| crystal | space group | case | functional | work function [eV] |
|---|---|---|---|---|
| YAg2Si2 | I4/mmm | (101) surface, Ag termination above Si | DFT-r2SCAN | 4.5 |
| Y3CuAl3 | C2/m | (001) surface, Y termination above Cu | DFT-r2SCAN | 3.2 |
| LaIr2Ge2 | P4/nmm | (001) surface, a half-occupied layer of La termination above Ge | DFT-r2SCAN | 2.2 |
| RuSi2 | Cmce | (110) surface, ending in Si over Si and Si | DFT-r2SCAN | 5.0 |
| YPdSi | Pmmn | (010) surface, ending in Pd over Si | DFT-r2SCAN | 5.0 |
| YbNi2Ge2 | I4/mmm | (101) surface, ending in Ni over Ge | DFT-r2SCAN | 4.8 |
| Ti5Te | Cmmm | (001) surface, Ti2Te termination above 3 Ti | DFT-r2SCAN | 3.2 |
| Cd2SnSiAs4 | I-4 | (101) surface, Cd termination above As and Sn | r2SCAN+rVV10 | 4.8 |
| Zr3TiO | Pm-3m | (110) surface, ending in half a plane of Zr over ZrTiO | DFT-r2SCAN | 3.1 |
| FeTaTe3 | P21/m | (100) surface, Te termination above Te and Te | r2SCAN+rVV10 | 4.7 |
| Sc2Cu2Zn3 | C2/m | (001) surface, Zn termination above Sc | DFT-r2SCAN | 4.2 |
| AgInSbS4 | Imma | (103) surface, ending in S (out of 3 S) over Sb | DFT-r2SCAN | 5.4 |
| Sr2PdZn3Ga4 | P-4m2 | (100) surface, ending in SrZn2Ga2 over SrPdZnGa2 | DFT-r2SCAN | 3.8 |
| Ca10Pt7Si3 | P63/mcm | (10-10) surface, 2 Ca termination above Si | DFT-r2SCAN | 2.9 |
| half-Heusler ScPdSb | - | (100) surface, ScSb termination above Pd | DFT-r2SCAN | 3.5 |
| NbSiP | P4/nmm | (001) surface, ending in P over Nb | DFT-r2SCAN | 5.4 |
| CaIrSn2 | Cmcm | (100) surface, CaIrSn2 termination above CaIrSn2 | DFT-r2SCAN | 4.1 |
| Gd5Ru2 | C2/c | (110) surface, Gd termination above Ru | DFT-r2SCAN | 2.9 |
| La5RuSn2 | Pbam | (100) surface, ending in La over La and Sn | DFT-r2SCAN | 2.4 |
| Mn3As2 | C2/m | (20-1) surface, ending in MnAs over As | DFT-r2SCAN | 4.6 |
| La3P2Te | P-3m1 | (10-12) surface, La termination above LaP2Te | r2SCAN+rVV10 | 2.9 |
| MnPdGe | P-62m | (11-21) surface, PdGe termination above Mn | DFT-r2SCAN | 4.7 |
| LaRh2Ga2 | P4/nmm | (001) surface, La termination above Rh | DFT-r2SCAN | 2.2 |
| Sc5SiTe4 | I4/m | (100) surface, ending in Te over Sc | DFT-r2SCAN | 3.3 |